First-principles data

r2SCAN molecular dynamics run on F-substituted H:Si(100)-(2×1) (3.4 F/nm² replacing H, originally one H per dimer atom), recoil ejection of F from the surface, outermost F atom with 1 F-Si bond to the surface, 6.824 eV recoil along the outward surface normal, 1.18 nm² cell, 0 K, single trajectory finished: magnetic moment within the F's atomic spheres (at 6.76 fs) = 0.00 μB, magnetic moment within the F's atomic spheres (at 14.86 fs) = 0.00 μB, magnetic moment within the F's atomic spheres (at 23.86 fs) = 0.00 μB, magnetic moment within the F's atomic spheres (at 35.86 fs) = 0.46 μB, magnetic moment within the F's atomic spheres (at 50.86 fs) = 0.53 μB, magnetic moment within the F's atomic spheres (at 67.36 fs) = 0.56 μB